First-principles data

1. TiWCu [P4/nmm]: DFT (PBEsol) V/N 14.3 Å^3/atom
2. Ba3SrPd4Ag2 [C2]: DFT (PBEsol) DOS within ~0.4 eV of EF 0.443 states/eV per atom, Hill shear modulus 20.42 GPa, E_Hill 54.66 GPa, max. Γ phonon freq. (computed cell) 154.8 cm⁻¹, excess enthalpy over a mechanical mixture of Immm Sr2Pd2Ag and Immm Ba2Pd2Ag 2.287 meV atom⁻¹, Poisson's ratio (Voigt–Reuss–Hill average) 0.339
3. Pb3SnSe4 [P4/mmm]: r2SCAN meta-GGA (remark: doubtful: the gap is so narrow that the bands may be crossed or inverted) calculated energy gap 0.10 eV
4. GeSi5 [Imm2], on the lattice of SnSi5: r2SCAN meta-GGA average nearest-neighbor distance 2.422 Å, ⟨d⟩ from the Ge site to its 4 NNs 2.463 Å
5. Lu2S2Te [Immm], on the lattice of Sc2S2Te: HSE06 hybrid DFT calculated energy gap 1.81 eV
6. Nb2RuNi [P4/mmm]: HSE06 hybrid DFT formation energy per atom -0.18 eV atom⁻¹
7. K2LaTlI6 [R3]: r²SCAN+D3(BJ)-ATM (remark: doubtful: it includes the strain energy of another functional's geometry) formation energy per atom -1.73 eV atom⁻¹
8. SrBaAgBi [F-43m]: PET-OMAD-S (machine-learned potential) bulk elastic modulus 31 GPa
9. ordered Mg0.5Hg0.25Zn0.25Te [Pmm2]: r2SCAN meta-GGA V/N 32.8 Å^3/atom
10. Ba2CrNbS4O2 [I4/mmm]: rev-vdW-DF2 (remark: not the ground state; doubtful: it includes the strain energy of another functional's geometry) formation energy per atom -1.93 eV atom⁻¹
11. ordered GaP0.25As0.75 [Pm]: r2SCAN meta-GGA bulk elastic modulus 77 GPa
12. Pb2SeTe [Pmm2], +0.8% uniaxial strain along [010]: HSE06 hybrid DFT unit-cell edge length a 4.477 Å, lattice constant b 6.408 Å, unit-cell parameter c 4.576 Å, theoretical density 7.854 g cm⁻³, average nearest-neighbor distance 3.059 Å, d_min(Pb–first shell) 2.963 Å
13. CsLiHgF6 [P312]: DFT-LDA DOS within ~0.2 eV of EF 1.059 states/eV per atom
14. K2GeF2Cl4 [I4/mmm]: HSE06 hybrid DFT (remark: doubtful) hole effective mass mh* harmonically averaged over directions 1.282 m0
15. Ni2As [P4/nmm], on the lattice of Cu2As: r2SCAN meta-GGA DOS within ~0.2 eV of EF 0.963 states/eV per atom, unscreened plasma energy averaged over polarisation directions 4.495 eV, Drude ħω_p (ab-plane component) 4.790 eV, bare c-axis plasma frequency ωp,c 3.838 eV, bulk resistivity × MFP, directional mean 8.390 10⁻¹⁶ Ω m², ρλ perpendicular to the c-axis 7.616 10⁻¹⁶ Ω m²
16. ZrCuGa [P-6m2]: DFT (PBEsol) c33 187.8 GPa, c44 100.2 GPa, unscreened plasma energy averaged over polarisation directions 2.626 eV, Drude ħω_p (ab-plane component) 2.904 eV, bare c-axis plasma frequency ωp,c 1.954 eV, bulk resistivity × MFP, directional mean 29.96 10⁻¹⁶ Ω m²
17. Cu2AgSbTe4 [C2/m]: MS0 V/N 24.7 Å^3/atom
18. CaGe3S4 [Pm], -2.4% biaxial strain in the (010) plane: evGW0@r²SCAN calculated energy gap 0.88 eV
19. WPt2In [P4/mmm]: OFR2 (remark: doubtful) avg. Fermi velocity vF 4.156 10⁵ m/s
20. Sr2HgAs2 [Cmc2_1]: DFT (PBEsol) formation energy per atom -0.92 eV atom⁻¹
21. calcium thioaluminate (CaAl2S4) [R-3m]: r²SCAN+D3(BJ) electron band mass 0.30 m0
22. ordered MoS0.5Se1.5 [P-1]: r²SCAN+rVV10 V/N 20.8 Å^3/atom
23. delafossite YCuO2 [R-3m]: r2SCAN meta-GGA unit-cell edge length a 3.531 Å, unit-cell parameter c 17.06 Å, theoretical density 4.990 g cm⁻³, average nearest-neighbor distance 1.933 Å, mean bond length at the Y site for 6-fold coordination 2.282 Å; vs measured: a = 3.533, c = 17.136 Å (delafossite)
24. In3Cr2NiO6 [C2/m]: r2SCAN meta-GGA (remark: not the ground state) theoretical density 6.687 g cm⁻³, average nearest-neighbor distance 2.044 Å, unit-cell edge length a 5.179 Å, lattice constant b 8.962 Å, unit-cell parameter c 6.677 Å, conventional unit cell angle β 104.9 °